an O_3≡Si• defect near the SiO<sub>2</sub>/Si(001) interface (model 3) (3.6 Å into a-SiO<sub>2</sub> from interface 2 (E<sub>F</sub> = E<sub>VBM</sub> of Si, μ set by H<sub>2</sub> molecules)) was studied in HISS (remark: one site in one model; not checked against measurements), where its defect formation energy from the H-passivated site, charge state +1 equals 1.76 eV, its defect formation energy from the H-passivated site, charge state 0 equals 2.04 eV and its defect formation energy from the H-passivated site, charge state -1 equals 4.31 eV.
Within HISS, a Si dangling bond with mixed back-bonding (two C, one N) near nitrided-SiO<sub>2</sub>-covered 4H-SiC(11-20) (0.7 Å into the 4H-SiC from interface 1, Fermi level at the VBM of 4H-SiC, against H2 molecules) (remark: one site in one model; not checked against measurements) is found to have a defect formation energy from the H-passivated site, charge state +1 of 0.11 eV, a defect formation energy from the H-passivated site, charge state 0 of 1.75 eV and a defect formation energy from the H-passivated site, charge state -1 of 4.97 eV.
Within r2SCAN, a near-interface dangling-bond defect on a Si atom bonded to three other Si atoms, in La-doped HfO<sub>2</sub>/SiO<sub>2</sub> on (001) silicon (0.7 Å into the Si from interface 4, the lower (001) face of Si against SiO2, Fermi level at the VBM of Si, against H2 molecules) (remark: one site in one model; not checked against measurements) is found to have a defect formation energy from the H-passivated site, charge state +1 of 0.99 eV, a defect formation energy from the H-passivated site, charge state 0 of 0.88 eV and a defect formation energy from the H-passivated site, charge state -1 of 1.66 eV.